First-principles data

* oxidative addition Pt(CH₃)₂(CO)₂(g) + Si₂H₆(g) → Pt(SiH₃)₂(CH₃)₂(CO)₂(g): r²SCAN-D4//ωB97X-D3(BJ) (remark: the same calculation in ωB97M-V missed its lab check on transition metals' reaction enthalpies) reaction enthalpy at 298 K -9.7 kJ/mol